{"compound": "rubidium potassium chromium chloride (Rb₃KCr₂Cl₉)", "space_group": "P-3m1, trigonal", "method": "r2SCAN+U+rVV10", "Cr atomic magnetic moment μ(Cr) [μB]": 3.10}
{"compound": "K₇CaGd₂B₁₅O₃₀", "space_group": "R32, rhombohedral", "method": "r2SCAN", "Gd atomic magnetic moment μ(Gd) [μB]": 6.85}
{"compound": "CoPtSbO6", "space_group": "P-31c", "method": "r2SCAN+U", "Co atomic magnetic moment μ(Co) [μB]": 2.74, "Pt atomic magnetic moment μ(Pt) [μB]": 0.21, "O atomic magnetic moment μ(O) [μB]": 0.14}
{"compound": "Sc3HfCo4", "space_group": "Pmmm", "method": "r2SCAN", "Hf atomic magnetic moment μ(Hf) [μB]": -0.28}
{"compound": "cesium bismuth copper bromide (CsBiCuBr₆)", "space_group": "P1, triclinic", "method": "r2SCAN+rVV10", "Cu atomic magnetic moment μ(Cu) [μB]": 0.48}
{"compound": "MnPdAsO₆", "space_group": "C2/c, monoclinic", "method": "r2SCAN+U", "Mn atomic magnetic moment μ(Mn) [μB]": 3.45, "Pd atomic magnetic moment μ(Pd) [μB]": 0.03}
{"compound": "Na2Ca3PaS6", "space_group": "C2/m", "method": "r2SCAN", "Pa atomic magnetic moment μ(Pa) [μB]": 0.94}
{"compound": "VZnAl2", "space_group": "I-4m2", "method": "r2SCAN", "V atomic magnetic moment μ(V) [μB]": 1.04}